First-principles data

When Fe4Co3Pt (Im-3m) is calculated with DFT (r2SCAN), the volume is 12.2 Å³/atom.
When RePt3 (R-3m) is calculated with DFT (r2SCAN), the energy of formation is -0.08 eV/atom.
We ran r2SCANh on Ag6Mn5AuF36 (P-1) and found that its calculated band gap is 1.26 eV.
When CoGaSn (F-43m) is calculated with DFT (r2SCAN), the net moment is 0.00 μB/atom.
When Hf4Ga3 (I-43d) is calculated with DFT (r2SCAN), the energy of formation is -0.41 eV/atom.
When Ti4GaGe3Sb3Te (P-4m2) is calculated with DFT (r2SCAN), the shear modulus is 68 GPa and the Young's modulus is 161 GPa.
We ran r2SCAN+rVV10 on In3SbSe3 (P3m1) and found that its net moment is 0.00 μB/atom.
We ran r2SCAN+rVV10 on HgSe3 (C2) and found that its bulk modulus is 24 GPa.
When Ba16GdSc15O40 (Pm) is calculated with DFT (r2SCAN), the volume is 15.8 Å³/atom.
When CsK2Sc9Te12 (C2/m) is calculated with r2SCAN+rVV10, the shear modulus is 25 GPa and the Young's modulus is 63 GPa.
When Fe2RhPt2Al (P2/m) is calculated with DFT (r2SCAN), the shear modulus is 83 GPa and the Young's modulus is 221 GPa.
When KCu2PS4 (Pmn21) is calculated with DFT (r2SCAN), the shear modulus is 4 GPa and the Young's modulus is 12 GPa.
We ran hybrid DFT (HSE06) on Pr2VO4(AsO4) (I-4m2) (remark: 4f levels left out) and found that its calculated band gap is 5.09 eV.
We ran DFT (r2SCAN) on SnTa3O6 (P63) and found that its density is 8.95 g/cm³, its energy above competing phases is 282 meV/atom, its cohesive energy is 6.74 eV/atom and its states at Fermi level is 0.17 per eV per atom.
We ran hybrid DFT (HSE06) on Al2GeO5 (C2/c) and found that its calculated band gap is 6.18 eV.
We ran r2SCAN+rVV10 on NaCl-type tin monotelluride and found that its mean surface energy of the equilibrium shape is 0.38 J/m², its flatness of the equilibrium shape is 1, its elongation of the equilibrium shape is 1, its sphericity of the equilibrium shape is 0.97 and its formation energy of a 5 nm particle is -0.191 eV per atom.
We ran spin-polarised G0W0@r2SCAN (with r2SCAN+U's spin-orbit coupling added) on Cu(BF4)F2 (C2/m) (start: r²SCAN) and found that its band gap by G0W0 from r2SCAN with spin-orbit coupling is 3.02 eV, its splitting of the conduction edge between the spins by G0W0 from r2SCAN with spin-orbit coupling is 0.00 eV and its margin from the conduction edge up to the lowest empty d level by G0W0 from r2SCAN with spin-orbit coupling is 0.00 eV.
We ran r2SCAN+rVV10 on Li2Ca6Mg3ZrS12 (10-2) (Cm) and found that its surface energy is 0.61 J/m2.
We ran r2SCAN+rVV10 on NaGaTi2O6 (Cmcm) and found that its net moment is 0.00 μB/atom.
We ran DFT (r2SCAN) on WRe5Ga6Si6 (Pmm2) and found that its bulk modulus is 219 GPa.
We ran r2SCAN+rVV10 on PdRuSbTe3 (P21) and found that its shear modulus is 53 GPa and its Young's modulus is 136 GPa.
We ran hybrid DFT (HSE06) on NdTaO4 (P2) (remark: 4f levels left out) and found that its calculated band gap is 5.97 eV.
When Cs2Ba4Sc20Hf2Ge6N17 (I4/mmm) is calculated with DFT (r2SCAN), the energy of formation is -1.61 eV/atom.
When Ag2HgSiTeSe3 (Cm) is calculated with r2SCAN+rVV10, the calculated band gap is 0.30 eV.
We ran hybrid DFT (HSE06) on Be2Si3C4 (P-42m) and found that its net moment is 0.00 μB/atom.
When BiAlSn6O16 (P2) is calculated with DFT (r2SCAN), the bulk modulus is 195 GPa.
When Cs3La8Ge7Se9 (Cm) is calculated with DFT (r2SCAN), the volume is 32.5 Å³/atom.
When Rh2TiGe (112) (I4/mmm) is calculated with DFT (r2SCAN), the work function is 4.30 eV.
When the (104) surface of SiAs2O5 (Pbcm) is calculated with DFT (r2SCAN), the surface energy is 0.12 J/m2.
When lithium pertechnetate (Cmcm) is calculated with hybrid DFT (HSE06), the calculated least direct gap is 4.47 eV.
We ran DFT (r2SCAN) on Nb5C4N (I4/m) and found that its energy of formation is -0.75 eV/atom.
When Li6Bi7Te14 (P-3m1) is calculated with r2SCAN+rVV10, the net moment is 0.00 μB/atom.